Relaxed structures from a DFT study of an adatom of Pt on free-standing monolayer 1T-PtS2

They can include metastable forms and reference structures, such as a clean host or a free molecule. Learned potentials proposed many of the starting structures, and made any amorphous part.

A slab (Pt26S50, charge +2, net moment 2 μB), relaxed in HSE06:
76
Lattice="17.6268 0 0 -8.8134 15.2653 0 0 0 18" pbc="T T F"
S 1.829 1.056 7.031
S 15.799 1.055 7.031
S 8.813 13.154 7.031
S 5.275 0.988 7.123
S 8.814 0.987 7.103
S 12.353 0.987 7.123
S 3.493 4.074 7.123
S 7.045 4.067 7.053
S 10.583 4.067 7.053
S 14.135 4.074 7.122
S 5.262 7.139 7.104
S 8.814 7.131 7.053
S 12.366 7.139 7.103
S 7.032 10.204 7.123
S 10.596 10.204 7.123
S 0 4.05 7.166
S -1.745 7.125 7.163
S 1.746 7.125 7.164
S -3.515 10.192 7.164
S 0 10.177 7.179
S 3.516 10.192 7.164
S -5.306 13.241 7.166
S -1.77 13.214 7.163
S 1.771 13.214 7.164
S 5.306 13.24 7.166
Pt 0 0 8.101
Pt 5.305 3.063 8.304
Pt 8.814 3.054 8.286
Pt 12.323 3.062 8.304
Pt 7.052 6.106 8.286
Pt 10.576 6.106 8.285
Pt 8.814 9.141 8.305
Pt 3.535 0.04 8.366
Pt 7.051 0.001 8.354
Pt 10.576 0.001 8.354
Pt 14.092 0.039 8.366
Pt 1.802 3.042 8.366
Pt 15.826 3.042 8.366
Pt -3.525 6.106 8.354
Pt 0 6.094 8.394
Pt 3.526 6.106 8.354
Pt -5.288 9.159 8.354
Pt -1.762 9.159 8.393
Pt 1.763 9.159 8.393
Pt 5.289 9.159 8.354
Pt -3.535 12.218 8.394
Pt 0 12.212 8.393
Pt 3.536 12.218 8.394
Pt 7.08 12.185 8.367
Pt 10.547 12.184 8.366
S 7.061 2.064 9.534
S 10.567 2.064 9.534
S 5.318 5.083 9.535
S 8.814 5.089 9.499
S 12.309 5.083 9.534
S 7.071 8.119 9.535
S 10.557 8.119 9.534
S 0.001 1.923 9.552
S 3.57 2.061 9.578
S 14.058 2.061 9.578
S -1.779 5.068 9.607
S 1.78 5.068 9.607
S -3.546 8.129 9.587
S 0 8.13 9.616
S 3.547 8.129 9.588
S 8.814 11.143 9.578
S -5.314 11.19 9.607
S -1.772 11.2 9.616
S 1.773 11.2 9.616
S 5.315 11.19 9.608
S -7.147 14.304 9.552
S -3.535 14.273 9.607
S 0 14.273 9.587
S 3.535 14.273 9.607
S 7.148 14.304 9.553
Pt 0.003 0 10.969

A slab (Pt26S50), relaxed in HSE06:
76
Lattice="17.6268 0 0 -8.8134 15.2653 0 0 0 18" pbc="T T F"
S 5.293 1.016 7.193
S 8.832 1.025 7.221
S 1.807 1.055 7.165
S 3.556 4.094 7.158
S 7.094 4.081 7.191
S 1.754 7.129 7.212
S 5.312 7.126 7.192
S -1.778 13.223 7.241
S 12.395 1.006 7.33
S 14.118 4.042 7.32
S -0.027 4.057 7.25
S 10.617 4.067 7.268
S -1.777 7.121 7.26
S 8.843 7.14 7.251
S 12.347 7.129 7.284
S -3.542 10.182 7.279
S -0.017 10.177 7.251
S 3.516 10.192 7.264
S 7.073 10.202 7.291
S 10.565 10.209 7.331
S -5.324 13.224 7.303
S 1.766 13.224 7.28
S 5.274 13.232 7.417
S 8.751 13.244 7.45
S 15.865 0.932 7.464
Pt 7.053 0.01 8.438
Pt 1.799 3.085 8.414
Pt 5.312 3.069 8.396
Pt 3.537 6.111 8.412
Pt 7.065 6.108 8.437
Pt 3.558 0.035 8.466
Pt 10.566 0 8.491
Pt 0.147 0.066 8.538
Pt 12.354 3.047 8.54
Pt 8.828 3.057 8.454
Pt -3.52 6.102 8.508
Pt 0.001 6.105 8.459
Pt 10.587 6.106 8.495
Pt 5.279 9.141 8.462
Pt -5.29 9.161 8.517
Pt -1.771 9.157 8.485
Pt 1.749 9.151 8.464
Pt 8.814 9.156 8.521
Pt -3.534 12.219 8.497
Pt -0.018 12.21 8.479
Pt -1.746 3.039 8.555
Pt 3.487 12.192 8.552
Pt 10.562 12.209 8.585
Pt 6.982 12.17 8.654
Pt 5.254 15.24 8.679
S 3.564 2.084 9.642
S 5.296 5.086 9.631
S 7.05 2.049 9.651
S 10.557 2.033 9.721
S 0.102 2.099 9.723
S -1.74 5.105 9.723
S 1.79 5.099 9.652
S 8.809 5.085 9.687
S 12.34 5.094 9.74
S -3.521 8.139 9.723
S -0.001 8.131 9.69
S 3.516 8.117 9.667
S 7.033 8.116 9.693
S 10.577 8.128 9.739
S -1.771 11.195 9.708
S 1.71 11.162 9.724
S -3.511 14.277 9.693
S -0.028 14.257 9.687
S 14.105 2.059 9.823
S 5.21 11.088 9.775
S -5.266 11.189 9.756
S 8.804 11.161 9.813
S 3.413 14.227 9.8
S -7.005 14.268 9.788
S 6.466 13.876 10.252
Pt 8.478 14.366 10.842

A slab (Pt26S50, charge -1, net moment 1 μB), relaxed in r2SCAN+rVV10:
76
Lattice="17.6178 0 0 -8.8089 15.2574 0 0 0 18" pbc="T T F"
S 10.556 4.057 7.136
S 8.792 6.991 7.07
S 5.299 1.031 7.17
S 8.83 1.002 7.18
S 7.023 4.05 7.151
S 3.493 4.063 7.238
S 5.252 7.132 7.207
S 12.341 7.127 7.189
S -3.508 10.17 7.227
S 7.013 10.2 7.242
S -5.262 13.225 7.226
S -1.729 13.21 7.215
S 1.689 1.004 7.341
S 12.383 0.963 7.299
S 14.142 4.033 7.301
S -1.747 7.109 7.255
S 1.751 7.119 7.263
S 0.018 10.171 7.263
S 3.528 10.226 7.315
S 10.542 10.235 7.27
S 1.816 13.207 7.322
S -0.03 4.018 7.352
S 8.813 13.243 7.421
S 15.842 0.918 7.617
S 5.356 13.306 7.581
Pt 7.059 0.004 8.43
Pt 5.282 3.049 8.443
Pt 8.801 3.051 8.401
Pt 7.042 6.092 8.395
Pt 10.55 6.101 8.386
Pt 8.779 9.152 8.407
Pt 3.556 0.008 8.478
Pt 10.56 0.001 8.512
Pt 12.314 3.072 8.471
Pt -0.003 6.098 8.527
Pt 3.518 6.099 8.486
Pt 14.088 6.107 8.479
Pt -1.759 9.151 8.488
Pt 1.765 9.155 8.52
Pt 5.284 9.15 8.499
Pt 12.324 9.158 8.453
Pt -3.499 12.204 8.468
Pt 0.011 12.203 8.508
Pt 1.752 3.036 8.567
Pt 7.108 12.112 8.621
Pt -6.985 12.225 8.567
Pt 3.539 12.218 8.644
Pt 15.85 3.045 8.661
Pt -8.729 15.21 8.741
Pt 14.017 0.076 8.845
S 8.799 5.084 9.629
S 10.526 8.131 9.637
S 3.564 2.03 9.744
S 7.053 2.039 9.665
S 10.535 2.07 9.691
S 5.302 5.084 9.692
S 12.286 5.121 9.684
S -3.541 8.14 9.707
S -0.003 8.138 9.75
S 3.529 8.12 9.75
S 7.072 8.104 9.661
S -5.224 11.164 9.736
S -1.76 11.185 9.73
S -3.49 14.252 9.691
S -0.029 14.253 9.727
S -1.781 5.141 9.791
S 1.775 5.092 9.77
S 5.314 11.124 9.848
S 1.734 11.167 9.794
S -6.895 14.233 9.841
S 0.035 2.042 9.92
S 13.982 2.194 9.89
S 3.383 14.253 9.912
S 8.928 11.501 10.055
Pt 7.89 13.557 10.579
S 6.421 15.114 10.93

A slab (Pt26S50, charge -1, net moment 1 μB), relaxed in r2SCAN+rVV10:
76
Lattice="17.6178 0 0 -8.8089 15.2574 0 0 0 18" pbc="T T F"
S 7.045 9.976 7.131
S 5.278 7.052 7.216
S 8.823 7.072 7.247
S 5.293 0.987 7.328
S 3.537 4.038 7.27
S 7.061 4.012 7.273
S 10.573 4.037 7.303
S -1.77 7.132 7.316
S 1.755 7.116 7.277
S 12.33 7.126 7.312
S -3.536 10.188 7.333
S -0.006 10.19 7.313
S 3.523 10.201 7.289
S 10.557 10.205 7.343
S 1.751 0.993 7.371
S 8.833 0.985 7.351
S 12.369 0.985 7.412
S -0.017 4.065 7.351
S 14.101 4.065 7.373
S -5.308 13.232 7.384
S -1.761 13.221 7.35
S 1.785 13.238 7.377
S 15.846 1.034 7.513
S 5.346 13.306 7.492
S 8.769 13.298 7.478
Pt 5.291 3.034 8.542
Pt 3.523 6.084 8.505
Pt 7.048 6.068 8.485
Pt 10.569 6.087 8.536
Pt 5.28 9.101 8.468
Pt 8.792 9.11 8.523
Pt 1.768 9.156 8.529
Pt 7.056 12.055 8.495
Pt 3.522 0.001 8.616
Pt 8.815 3.032 8.562
Pt 1.773 3.07 8.57
Pt 12.33 3.064 8.606
Pt -3.529 6.123 8.577
Pt 0.001 6.121 8.557
Pt -1.765 9.166 8.563
Pt 12.318 9.162 8.569
Pt -7.058 12.225 8.635
Pt -3.529 12.209 8.597
Pt 0.009 12.205 8.588
Pt 3.55 12.204 8.61
Pt -1.756 15.246 8.594
Pt 1.78 15.247 8.639
Pt -1.762 3.096 8.666
Pt 14.106 0.04 8.786
Pt -0.003 0.078 8.757
S 5.288 5.082 9.749
S 7.025 8.086 9.721
S 7.047 2.035 9.815
S 3.534 2.058 9.818
S 1.772 5.113 9.793
S 8.8 5.082 9.77
S 12.323 5.114 9.824
S -1.757 5.16 9.848
S 3.526 8.118 9.751
S 10.554 8.122 9.794
S -3.529 8.155 9.81
S 0.012 8.153 9.79
S 5.315 11.085 9.753
S -5.283 11.175 9.841
S -1.758 11.184 9.824
S 1.769 11.16 9.81
S 10.567 2.048 9.851
S 14.064 2.145 9.943
S 0.051 2.156 9.911
S 8.814 11.144 9.852
S -7.032 14.248 9.918
S -3.515 14.24 9.85
S -0.002 14.228 9.855
S 3.512 14.209 9.927
S 7.082 14.934 10.401
Pt 7.677 12.91 10.869

A slab (Pt26S50, charge -1, net moment 1 μB), relaxed in r2SCAN+rVV10:
76
Lattice="17.6178 0 0 -8.8089 15.2574 0 0 0 18" pbc="T T F"
S 3.612 4.123 6.947
S 7.045 10.07 6.947
S 1.757 1.037 7.035
S 5.285 1.019 7.008
S 8.81 1.017 7.011
S 12.326 1.018 7.027
S 7.057 4.069 6.993
S 10.544 4.085 6.984
S 14.091 4.075 7.027
S -1.761 7.117 7.025
S 1.757 7.114 7.021
S 5.287 7.12 6.996
S 8.815 7.113 6.993
S 12.335 7.121 7.012
S -3.523 10.173 7.009
S -0.001 10.173 7.012
S 3.527 10.18 7.021
S 10.569 10.173 7.008
S -5.291 13.227 7.014
S -1.762 13.224 7.009
S 1.766 13.226 7.024
S 8.791 13.219 7.035
S 15.838 1.029 7.068
S -0.012 4.045 7.071
S 5.301 13.247 7.071
Pt 5.291 3.058 8.243
Pt 8.808 3.053 8.25
Pt 3.531 6.105 8.25
Pt 7.05 6.103 8.238
Pt 10.57 6.104 8.25
Pt 5.288 9.149 8.25
Pt 8.808 9.148 8.243
Pt 3.522 0.006 8.261
Pt 7.045 0.001 8.255
Pt 10.566 0.002 8.27
Pt 14.077 0.019 8.312
Pt 17.611 0.005 8.279
Pt 1.775 3.061 8.278
Pt 12.32 3.06 8.258
Pt 15.832 3.058 8.312
Pt -3.526 6.108 8.27
Pt 0.001 6.101 8.279
Pt -5.287 9.157 8.254
Pt -1.762 9.156 8.26
Pt 1.763 9.155 8.258
Pt -3.526 12.209 8.255
Pt 0 12.207 8.26
Pt 3.527 12.208 8.279
Pt 7.047 12.192 8.278
Pt 10.566 12.206 8.261
S 3.539 2.047 9.495
S 7.048 2.032 9.502
S 10.563 2.041 9.505
S -1.77 5.105 9.535
S 1.778 5.09 9.508
S 5.292 5.089 9.486
S 8.808 5.087 9.489
S 12.324 5.09 9.505
S -3.525 8.146 9.507
S 0.001 8.146 9.508
S 3.519 8.141 9.51
S 7.049 8.132 9.486
S 10.574 8.14 9.502
S -5.283 11.189 9.501
S -1.764 11.191 9.502
S 1.756 11.185 9.508
S 5.291 11.174 9.508
S 8.807 11.171 9.495
S -7.046 14.241 9.505
S -3.522 14.24 9.501
S -0.007 14.239 9.507
S 3.504 14.239 9.535
S -0.095 2.012 9.626
S 14.062 2.054 9.558
S 7.02 14.336 9.626
Pt 16.44 0.681 11.053

A slab (Pt26S50, charge -1, net moment 3 μB), relaxed in r2SCAN+rVV10:
76
Lattice="17.6178 0 0 -8.8089 15.2574 0 0 0 18" pbc="T T F"
S 5.313 1.029 7.15
S 1.865 1.094 7.149
S 7.042 4.056 7.139
S 8.801 6.988 7.066
S 8.835 1.007 7.173
S 10.581 4.042 7.158
S 3.512 4.085 7.196
S -1.761 7.112 7.218
S 1.756 7.126 7.229
S 5.264 7.143 7.193
S 12.334 7.125 7.177
S -3.518 10.17 7.198
S 0.012 10.172 7.237
S 7.007 10.211 7.246
S 10.537 10.225 7.238
S -5.273 13.225 7.189
S -1.734 13.216 7.197
S 12.395 0.962 7.314
S -0.033 4.028 7.276
S 14.113 4.039 7.275
S 3.528 10.226 7.306
S 1.809 13.207 7.31
S 8.783 13.221 7.353
S 15.791 0.915 7.543
S 5.345 13.29 7.579
Pt 3.557 0.022 8.425
Pt 7.056 0.003 8.42
Pt 5.29 3.056 8.41
Pt 8.805 3.051 8.402
Pt 7.046 6.096 8.388
Pt 10.555 6.099 8.386
Pt 8.776 9.154 8.396
Pt 12.318 9.161 8.431
Pt -3.511 12.207 8.438
Pt 1.77 3.05 8.477
Pt 12.319 3.063 8.488
Pt -0.006 6.098 8.476
Pt 3.52 6.106 8.458
Pt 14.085 6.108 8.459
Pt -1.767 9.152 8.458
Pt 1.758 9.154 8.497
Pt 5.281 9.153 8.495
Pt -7.002 12.231 8.514
Pt 0.001 12.2 8.49
Pt 1.743 15.255 8.508
Pt 15.847 3.044 8.591
Pt 7.104 12.118 8.626
Pt 3.527 12.209 8.638
Pt -8.765 15.24 8.575
Pt 14.02 0.042 8.854
S 8.799 5.085 9.632
S 10.526 8.134 9.623
S 3.555 2.042 9.683
S 7.048 2.041 9.651
S 10.532 2.059 9.703
S -1.771 5.131 9.742
S 1.763 5.092 9.724
S 5.298 5.086 9.668
S 12.295 5.123 9.687
S -3.543 8.144 9.685
S -0.012 8.13 9.714
S 3.519 8.122 9.735
S 7.071 8.106 9.656
S -5.24 11.177 9.7
S -1.774 11.184 9.704
S -3.507 14.246 9.675
S -0.036 14.246 9.719
S 0.051 2.028 9.783
S 1.718 11.159 9.78
S -6.956 14.257 9.758
S 14.019 2.187 9.882
S 5.301 11.123 9.855
S 3.355 14.233 9.915
S 8.94 11.465 10.023
Pt 8.007 13.569 10.572
S 6.277 14.777 10.934

A slab (Pt26S50, charge -1, net moment 1 μB), relaxed in HSE06:
76
Lattice="17.6268 0 0 -8.8134 15.2653 0 0 0 18" pbc="T T F"
S 7.058 9.927 7.121
S 5.281 7.047 7.24
S 5.297 0.994 7.345
S 3.539 4.043 7.294
S 7.067 4.016 7.3
S 10.58 4.044 7.333
S -1.772 7.135 7.33
S 1.758 7.118 7.293
S 8.829 7.078 7.281
S 12.335 7.127 7.333
S -3.538 10.194 7.341
S -0.007 10.197 7.319
S 3.525 10.202 7.294
S 1.757 1.002 7.379
S 8.836 0.993 7.369
S 12.373 0.993 7.429
S -0.017 4.069 7.367
S 14.107 4.069 7.391
S 10.562 10.202 7.353
S -5.31 13.241 7.389
S -1.764 13.232 7.359
S 1.778 13.251 7.382
S 15.854 1.041 7.522
S 5.333 13.325 7.485
S 8.777 13.319 7.476
Pt 5.294 3.038 8.543
Pt 3.525 6.089 8.508
Pt 7.051 6.071 8.492
Pt 10.575 6.095 8.546
Pt 5.284 9.102 8.456
Pt 8.8 9.107 8.521
Pt 1.768 9.163 8.517
Pt 7.05 12.086 8.467
Pt 3.525 0.003 8.603
Pt 8.82 3.037 8.567
Pt 1.773 3.073 8.567
Pt 12.339 3.066 8.608
Pt -3.529 6.127 8.575
Pt 0.001 6.126 8.553
Pt -1.766 9.173 8.551
Pt 12.326 9.168 8.562
Pt -3.532 12.217 8.583
Pt 0.007 12.213 8.575
Pt 3.548 12.213 8.587
Pt 10.56 12.233 8.614
Pt -1.757 15.257 8.587
Pt 1.778 15.258 8.63
Pt 0.001 0.083 8.74
Pt -1.762 3.099 8.662
Pt 14.113 0.045 8.774
S 5.288 5.086 9.735
S 3.522 8.128 9.727
S 7.026 8.095 9.7
S 5.317 11.097 9.698
S 7.05 2.035 9.795
S 10.574 2.048 9.832
S 3.534 2.058 9.794
S 1.769 5.117 9.773
S 8.805 5.086 9.76
S 12.335 5.116 9.806
S -1.757 5.164 9.825
S 10.571 8.13 9.781
S -3.528 8.163 9.784
S 0.011 8.162 9.76
S -5.288 11.185 9.806
S -1.76 11.192 9.791
S 1.769 11.168 9.774
S 8.789 11.164 9.779
S -3.518 14.246 9.818
S -0.003 14.234 9.824
S 14.075 2.143 9.917
S 0.05 2.154 9.884
S 3.513 14.215 9.889
S -7.033 14.255 9.873
S 7.095 14.927 10.353
Pt 7.664 12.902 10.879

A slab (Pt26S50, charge -1, net moment 1 μB), relaxed in HSE06:
76
Lattice="17.6268 0 0 -8.8134 15.2653 0 0 0 18" pbc="T T F"
S 3.626 4.129 6.933
S 7.051 10.062 6.933
S 1.751 1.031 7.034
S 5.288 1.019 7
S 8.816 1.016 7.004
S 12.334 1.016 7.023
S 7.064 4.07 6.985
S 10.556 4.083 6.98
S 14.101 4.076 7.023
S -1.763 7.119 7.018
S 1.758 7.116 7.013
S 5.292 7.122 6.988
S 8.821 7.114 6.985
S 12.342 7.123 7.004
S -3.524 10.177 7.001
S -0.001 10.178 7.003
S 3.531 10.185 7.013
S 10.576 10.177 7
S -5.293 13.233 7.005
S -1.762 13.23 7.001
S 1.767 13.233 7.018
S 8.797 13.234 7.033
S 15.843 1.03 7.068
S -0.017 4.042 7.071
S 5.304 13.259 7.071
Pt 3.524 0.005 8.232
Pt 7.049 0 8.226
Pt 10.571 0 8.243
Pt 5.298 3.059 8.213
Pt 8.813 3.054 8.222
Pt 12.325 3.061 8.231
Pt -3.527 6.111 8.243
Pt 3.536 6.108 8.22
Pt 7.055 6.104 8.209
Pt 10.576 6.107 8.222
Pt 8.814 9.148 8.213
Pt -5.289 9.161 8.226
Pt -1.762 9.16 8.231
Pt 1.764 9.159 8.229
Pt 5.292 9.15 8.221
Pt -3.528 12.214 8.225
Pt 0 12.212 8.231
Pt 7.05 12.199 8.25
Pt 10.571 12.212 8.232
Pt 14.084 0.023 8.294
Pt 17.617 0.006 8.261
Pt 1.774 3.061 8.25
Pt 15.836 3.057 8.294
Pt 0.001 6.102 8.252
Pt 3.53 12.214 8.252
S 3.545 2.048 9.443
S 5.297 5.09 9.436
S 8.814 5.089 9.441
S 7.054 8.134 9.436
S 8.812 11.172 9.443
S 7.054 2.03 9.454
S 10.569 2.041 9.459
S 14.058 2.061 9.511
S -1.771 5.108 9.49
S 1.782 5.093 9.457
S 12.331 5.093 9.459
S 0.002 8.15 9.458
S 3.519 8.146 9.463
S 10.582 8.142 9.454
S -3.526 8.15 9.459
S -5.285 11.193 9.451
S -1.765 11.196 9.453
S 1.757 11.189 9.458
S 5.294 11.176 9.457
S -7.047 14.246 9.458
S -3.522 14.246 9.451
S -0.007 14.245 9.459
S 3.505 14.245 9.49
S -0.115 1.992 9.596
S 7.032 14.369 9.595
Pt 16.448 0.681 11.067

A slab (Pt26S50, charge -2), relaxed in r2SCAN+rVV10:
76
Lattice="17.6178 0 0 -8.8089 15.2574 0 0 0 18" pbc="T T F"
S 7.171 9.9 7.539
Pt 6.907 12.126 7.523
S 5.108 13.464 7.534
S 8.874 13.256 7.642
S 12.281 1.061 7.723
S 10.545 4.054 7.742
S -1.746 7.128 7.731
S 1.793 7.13 7.725
S 5.309 7.102 7.727
S 8.822 7.055 7.728
S 0.025 10.192 7.725
S 3.603 10.217 7.727
S 1.755 13.251 7.723
S 1.73 0.98 7.781
S 5.247 0.995 7.787
S 8.771 1.013 7.757
S 15.842 1.031 7.773
S 3.52 4.05 7.759
S 7.024 4.04 7.759
S 0.005 4.063 7.752
S 14.09 4.075 7.753
S 12.338 7.111 7.755
S 10.579 10.149 7.775
S -3.524 10.177 7.754
S -5.331 13.211 7.782
S -1.78 13.228 7.758
Pt 10.558 0.01 8.985
Pt 14.056 0.063 8.997
Pt 1.745 3.036 9.01
Pt 5.264 3.035 9.02
Pt 8.791 3.041 9.004
Pt -1.764 3.065 9.008
Pt 12.32 3.072 8.998
Pt -3.505 6.112 8.994
Pt 0.022 6.117 8.975
Pt 3.541 6.116 8.984
Pt 7.05 6.088 8.988
Pt 10.584 6.081 9.001
Pt -5.272 9.143 9.012
Pt 8.848 9.09 9.001
Pt -1.737 9.164 8.976
Pt 1.807 9.18 8.956
Pt 5.359 9.204 8.97
Pt -3.543 12.197 9.011
Pt 0.02 12.213 8.983
Pt 3.6 12.244 8.968
Pt 10.494 12.166 9.025
Pt -5.33 15.23 9.037
Pt -1.786 15.246 9.019
Pt 8.736 15.205 9.024
S 10.566 2.041 10.244
S -1.737 5.113 10.237
S 1.766 5.102 10.235
S 5.28 5.089 10.243
S 8.813 5.077 10.246
S -3.484 8.141 10.239
S 7.06 8.123 10.224
S 0.039 8.158 10.207
S 3.557 8.172 10.212
S -1.743 11.182 10.236
S 1.808 11.2 10.211
S 0 14.233 10.241
S 3.515 14.259 10.221
S -0.021 2.049 10.268
S 3.492 2.022 10.268
S 7.031 2.025 10.265
S 14.082 2.098 10.271
S 12.36 5.099 10.257
S 10.623 8.093 10.275
S -5.279 11.161 10.271
S -7.126 14.193 10.266
S -3.549 14.218 10.268
S 5.216 11.152 10.354
S 8.985 10.951 10.462
Pt 7.181 12.282 10.477
S 6.927 14.508 10.458

A slab (Pt26S50, charge -2), relaxed in r2SCAN+rVV10:
76
Lattice="17.6178 0 0 -8.8089 15.2574 0 0 0 18" pbc="T T F"
S 3.59 10.211 7.443
S 8.839 13.241 7.443
S 3.521 4.034 7.548
S 5.322 7.016 7.496
S 1.784 7.108 7.492
S 7.276 9.909 7.454
S 0 10.198 7.491
S -1.794 13.239 7.547
S 1.69 13.308 7.496
S 5.172 13.553 7.456
S 1.729 0.987 7.571
S 5.263 1.005 7.566
S 8.77 1.041 7.58
S 12.291 1.095 7.605
S 7.048 4.023 7.58
S -0.014 4.059 7.578
S 10.557 4.062 7.614
S 14.089 4.085 7.645
S 8.855 7.046 7.605
S -1.76 7.122 7.562
S 12.343 7.109 7.644
S -3.539 10.165 7.577
S -5.328 13.21 7.57
S 15.807 1.058 7.666
S 10.58 10.109 7.665
Pt 6.858 12.097 7.919
Pt 5.365 9.116 8.675
Pt 1.807 9.181 8.694
Pt 3.53 12.295 8.675
Pt 10.546 0.025 8.819
Pt 1.749 3.036 8.807
Pt 5.265 3.028 8.818
Pt 0.026 6.12 8.785
Pt 3.535 6.093 8.761
Pt 7.056 6.07 8.819
Pt -1.735 9.169 8.784
Pt -3.544 12.204 8.807
Pt -0.003 12.222 8.761
Pt 10.521 12.158 8.847
Pt -5.328 15.233 8.819
Pt 8.742 15.239 8.848
Pt -1.793 15.252 8.818
Pt 14.053 0.095 8.931
Pt 8.795 3.044 8.855
Pt -1.76 3.082 8.887
Pt 12.324 3.088 8.891
Pt -3.496 6.12 8.871
Pt 10.597 6.079 8.891
Pt -5.258 9.142 8.887
Pt 8.869 9.072 8.931
S 5.485 11.304 9.648
S 3.555 8.175 9.938
S 1.81 11.198 9.938
S 1.775 5.102 10.03
S 5.265 5.076 10.045
S 7.023 8.099 10.049
S 0.065 8.176 9.988
S -1.742 11.193 10.03
S -0.019 14.228 10.045
S 3.478 14.239 10.049
S 0.017 2.047 10.09
S 3.495 2.016 10.058
S 7.018 2.018 10.082
S 10.558 2.04 10.112
S -1.708 5.14 10.099
S 8.807 5.073 10.112
S -3.45 8.159 10.098
S -5.267 11.198 10.089
S -7.124 14.196 10.064
S -3.554 14.226 10.058
S 14.083 2.158 10.198
S 12.372 5.11 10.153
S 10.672 8.067 10.198
S 9.114 10.96 10.406
S 7.001 14.618 10.406
Pt 7.451 12.439 10.557

A slab (Pt26S50, charge -2, net moment 2 μB), relaxed in r2SCAN+rVV10:
76
Lattice="17.6178 0 0 -8.8089 15.2574 0 0 0 18" pbc="T T F"
S 7.174 9.882 7.542
S 5.1 13.475 7.542
Pt 6.874 12.104 7.552
S 12.269 1.076 7.716
S 10.545 4.052 7.736
S 8.829 7.033 7.716
S -1.744 7.129 7.736
S 1.794 7.131 7.729
S 5.304 7.097 7.731
S 0.026 10.192 7.728
S 3.605 10.217 7.736
S 8.846 13.243 7.666
S 1.751 13.25 7.729
S 1.734 0.989 7.784
S 5.247 0.994 7.785
S 8.768 1.012 7.753
S 15.836 1.041 7.779
S 7.023 4.035 7.753
S 0.006 4.068 7.754
S 3.52 4.052 7.759
S 14.091 4.08 7.757
S 12.342 7.11 7.757
S 10.582 10.141 7.78
S -3.521 10.175 7.755
S -5.323 13.212 7.785
S -1.777 13.227 7.759
Pt 10.555 0.013 8.984
Pt 14.053 0.072 8.999
Pt 1.748 3.041 9.01
Pt 5.264 3.034 9.017
Pt 8.791 3.04 8.999
Pt -1.764 3.073 9.013
Pt 12.319 3.076 8.999
Pt -3.504 6.113 8.999
Pt 0.023 6.12 8.981
Pt 3.54 6.112 8.988
Pt 7.051 6.081 8.984
Pt 10.587 6.077 8.999
Pt -5.267 9.14 9.014
Pt 8.852 9.08 8.999
Pt -1.735 9.165 8.981
Pt 1.807 9.18 8.96
Pt 5.363 9.188 8.969
Pt -3.539 12.197 9.011
Pt 0.017 12.214 8.988
Pt 10.505 12.156 9.031
Pt 3.591 12.255 8.967
Pt -5.329 15.231 9.038
Pt -1.787 15.246 9.017
Pt 8.734 15.224 9.031
S 10.563 2.044 10.241
S -1.736 5.119 10.245
S 1.767 5.102 10.239
S 5.282 5.086 10.244
S 8.814 5.073 10.241
S -3.481 8.141 10.245
S 7.07 8.112 10.219
S 0.041 8.16 10.214
S 3.552 8.165 10.215
S -1.744 11.184 10.239
S 1.801 11.199 10.214
S -0.001 14.236 10.244
S 3.514 14.27 10.218
S 3.494 2.023 10.27
S 7.032 2.024 10.262
S -0.017 2.058 10.268
S 14.076 2.12 10.282
S 12.361 5.101 10.262
S 10.637 8.077 10.283
S -5.273 11.161 10.269
S 5.25 11.169 10.332
S -7.126 14.194 10.263
S -3.547 14.219 10.27
Pt 7.225 12.306 10.446
S 8.998 10.934 10.458
S 6.923 14.527 10.456

A slab (Pt26S50, charge -2), relaxed in r2SCAN+rVV10:
76
Lattice="17.6178 0 0 -8.8089 15.2574 0 0 0 18" pbc="T T F"
S 8.784 6.706 6.926
S 7.008 4.018 7.196
S 10.564 4.019 7.177
S 12.34 7.134 7.224
S 5.297 1.023 7.253
S 8.828 0.977 7.256
S 3.492 4.062 7.312
S -1.746 7.122 7.315
S 1.748 7.132 7.328
S 5.248 7.141 7.253
S -3.507 10.188 7.301
S 0.017 10.183 7.344
S 7.027 10.231 7.33
S -5.27 13.235 7.325
S -1.734 13.209 7.309
S 12.389 0.949 7.4
S 1.688 1.016 7.437
S -0.035 4.025 7.429
S 14.139 4.029 7.377
S 3.526 10.246 7.399
S 10.529 10.277 7.357
S 1.815 13.207 7.424
S 8.808 13.266 7.541
S 15.835 0.927 7.734
S 5.348 13.33 7.692
Pt 8.797 3.042 8.449
Pt 7.044 6.075 8.406
Pt 10.542 6.079 8.385
Pt 7.055 0.002 8.519
Pt 5.277 3.048 8.52
Pt 12.311 3.074 8.546
Pt 3.522 6.108 8.545
Pt 14.08 6.117 8.532
Pt 8.783 9.207 8.478
Pt 12.308 9.161 8.503
Pt 3.55 0.021 8.577
Pt 10.558 0 8.608
Pt -0.005 6.11 8.594
Pt -1.765 9.158 8.56
Pt 1.767 9.163 8.595
Pt 5.297 9.155 8.557
Pt -3.508 12.207 8.561
Pt 0.008 12.205 8.602
Pt 1.748 3.051 8.652
Pt 7.107 12.138 8.738
Pt -6.994 12.245 8.681
Pt 3.54 12.223 8.747
Pt 15.845 3.061 8.754
Pt -8.729 15.232 8.853
Pt 14.014 0.096 8.973
S 8.798 5.085 9.637
S 10.489 8.112 9.622
S 7.051 2.047 9.735
S 12.279 5.144 9.741
S 7.11 8.09 9.655
S 3.547 2.041 9.845
S 10.529 2.082 9.764
S 1.775 5.112 9.841
S 5.301 5.101 9.756
S -3.555 8.142 9.761
S -0.007 8.144 9.821
S 3.537 8.121 9.811
S -5.234 11.153 9.818
S -1.769 11.181 9.818
S -3.497 14.258 9.787
S -0.036 14.256 9.824
S -1.788 5.165 9.861
S 5.318 11.116 9.934
S 1.731 11.163 9.887
S 0.036 2.072 10.02
S 13.981 2.223 10
S -6.896 14.258 9.957
S 3.378 14.258 10.024
S 8.91 11.562 10.182
Pt 7.888 13.611 10.695
S 6.41 15.165 11.074
